Q: What does DD-PBE0 on HSE06 geometries give for a P–vacancy defect pair (P_Ge–v_Ge) in diamond-cubic Ge (at the measured lattice, charge 0, spin 1/2, about Cs symmetry, nucleus: Ge with 4 Ge at 2.44 to 2.49 Å, 5.86 Å from the atom with the most spin, mean of 2 alike) (remark: probably depends on the cell's size; sensitive to the k-mesh)?
A: The spin density integrated over the atom's Voronoi cell is 0.034 electrons.